Computed values

compound; system; theory; remark; core-level O 1s binding energy (from the vacuum level of the adsorbate-free surface, calibrated to one measured line) [eV]; core-level O 1s binding-energy shift (relative to the substrate's own line) [eV]; initial-state part of the O 1s shift (relative to the substrate's own line) [eV]; final-state (screening) part of the O 1s shift (relative to the substrate's own line) [eV]
dried a-SiO2 with strained, exposed Si atoms and 1.4 free OH groups per nm²; "surface O atom (bonded to Si, and to Xe of the adsorbate; 0.8 Å below the adsorbate-free surface's top heavy atom) beside reacted XeF2 (split into FXe (on O) and F (on Si)), surface concentration Γ = 0.69 nm⁻²"; r2SCAN ΔSCF on r2SCAN+rVV10 geometries; "its lab check passed, but had no case like this; one small patch, and a learned potential made the glass; the surface is metastable, as it has a lower form; other products may be lower"; 537.44; -0.73; 0.11; -0.84
hydroxylated monoclinic HfO2(-111), with 2.3 terminal OH and 2.3 bridging OH per nm²; "surface O atom (bonded to H and 2 Hf; 0.3 Å below the adsorbate-free surface's top heavy atom) beside intact adsorbed NMe3, coverage 0.76 per nm²"; r2SCAN ΔSCF on r2SCAN+rVV10 geometries; its lab check passed, but had no case like this; 536.37; 1.16; 0.23; 0.93